Calculated properties

Crystal  Symmetry  Case  Functional  Remark  Result
SrGaP  P4/nmm  on the lattice of SrSnP  LDA  -  density of states within about 0.2 eV of the Fermi level 0.218 states/eV per atom
AgInAt4  I-4  -0.8% biaxial strain in the (001) plane  PBEsol  doubtful  mean electronic relative permittivity 6.547; long-wavelength refractive index (mean over directions) 2.559
TaNb3Se8  #166  -  rVV10  -  density of states within about 0.4 eV of the Fermi level 0.565 states/eV per atom; shear modulus (Hill average) 18.87 GPa; Young's modulus (Hill average) 48.99 GPa; elastic constant C11 112.4 GPa; elastic constant C12 23.32 GPa; elastic constant C13 15.29 GPa
GaZrCN  #160  -  MACE-MPA-0 (machine-learned potential)  doubtful: the cell is unstable against strain in DFT  elastic constant C11 257.2 GPa; elastic constant C12 160.2 GPa; elastic constant C13 57.98 GPa; elastic constant C33 252.6 GPa; elastic constant C44 -182.3 GPa